First-principles data

At the r2SCAN+rVV10 level, a freestanding (111)-oriented HfO<sub>2</sub> thin film 5 cation layers thick, cut from the ferroelectric orthorhombic Pca2_1 phase (polar axis [001], 45 Å² surface cell with 1 × (N substituted for O on the P+ surface, H⁺ adsorbed on the P− surface)) (remark: not checked against measurements) shows an interlayer relaxation between cation layers 1 and 2 relative to the bulk (numbered from the positive polar surface) of -1.4 %, an interlayer relaxation between cation layers 2 and 3 relative to the bulk (numbered from the positive polar surface) of 0.2 %, an interlayer relaxation between cation layers 3 and 4 relative to the bulk (numbered from the positive polar surface) of 0.1 % and an interlayer relaxation between cation layers 4 and 5 relative to the bulk (numbered from the positive polar surface) of -0.4 %.

According to r2SCAN+rVV10, an M-phase (P21/c) ZrO<sub>2</sub> (111) film with 5 layers of metal ions and vacuum on both sides (1 O replaced by 2 F apiece on each surface per 49 Å² cell) (remark: not checked against measurements) has a surface relaxation of the metal-layer spacing d_1,2 compared with the bulk crystal (first layer outermost, mean of both surfaces) of 0.1 % and a surface relaxation of the metal-layer spacing d_2,3 compared with the bulk crystal (first layer outermost, mean of both surfaces) of 0.0 %.

At the r2SCAN+rVV10 level, an unsupported (101) nanosheet comprising 5 cationic layers of t-Hf<sub>0.5</sub>Zr<sub>0.5</sub>O<sub>2</sub> (P42/nmc) (indexed on a 3.6 × 3.6 × 5.2 Å cell, Hf and Zr in alternate planes, with 1 × (3 O replaced by 2 N) on each face per 45 Å² cell) (remark: not checked against measurements; it may have no barrier to the lower form; only metastable) shows a cation layer 1–2 spacing change vs. bulk (layer 1 on the higher-E<sub>vac</sub> side) of -0.4 %, a cation layer 2–3 spacing change vs. bulk (layer 1 on the higher-E<sub>vac</sub> side) of 1.8 %, a cation layer 3–4 spacing change vs. bulk (layer 1 on the higher-E<sub>vac</sub> side) of 1.2 % and a cation layer 4–5 spacing change vs. bulk (layer 1 on the higher-E<sub>vac</sub> side) of -1.0 %.